r2SCAN meta-GGA gives cubic BaKNbO₆Ti in F-43m an E_form of -3.13 eV/atom.
SevenNet-l3i5 (machine-learned potential) predicts that tetragonal Cl₂F₄K₂Re in P4/mmm has an E_form of -1.70 eV/atom.
PET-MAD-S 1.6 (machine-learned potential) gives trigonal ordered In₀.₃₇₅Al₀.₆₂₅N in P3m1 an E_form of -0.96 eV/atom.
DFT-LDA predicts that tetragonal KORb in P4/nmm has an E_form of -1.27 eV/atom.